Simulation summary

| formula | symmetry | case | functional | result |
|---|---|---|---|---|
| Al2CO | P-4m2 | -1% biaxial strain in the (001) plane | DFT (PBEsol) | wavenumber of the lowest-lying optical phonon at the Brillouin zone centre (negative if imaginary) 295.5 cm^-1; average lattice thermal conductivity at 300 K 56.29 W/mK; phonon thermal conductivity perpendicular to the c-axis at 300 K 62.93 W/mK; κ_L along the c axis at 300 K 43.01 W/mK; average κ_L at 300 K (isotopically pure) 56.41 W/mK |
| GeSi2C2Sn | P3m1 | - | PET-OMat-S (machine-learned potential) | wavenumber of the lowest-lying optical phonon at the Brillouin zone centre (negative if imaginary) 100.9 cm^-1 |
| CaO2 | No. 63 | (001) in-plane biaxial strain of +3% | r2SCAN meta-GGA | strain-induced change in total energy 10.49 meV atom⁻¹; average of the two in-plane principal stresses (tension taken as positive) 4.042 GPa |
| Mo5NbRh2 | No. 115 | in the Ta5NbRh2 lattice | HSE06 hybrid DFT | computed band-gap energy 0.0 eV |